When carbon at an interstitial site near the interface of nitrided SiO<sub>2</sub> with the polar basal faces of 4H-SiC (5.9 Å into the 4H-SiC from interface 1, the Si face, (0001), of 4H-SiC against nitrided SiO2, bonded to 1 C + 2 Si at charge +2, bonded to 1 C + 3 Si at charge -2) is calculated with TASK (remark: one site in one model; the same calculation in HSE06 missed its lab check), the defect effective U parameter centered on charge state +1 is 0.58 eV.